{"compound": "monoclinic (P21/c) Hf0.5Zr0.5O2 with Ga on 9.38% of the cation sites and V on 9.38% of the cation sites", "system": "stress-free, one quasi-random Hf13Zr13Ga3V3O64 cell", "method": "r2SCAN+rVV10", "mean bond length of Ga [Å]": 1.948}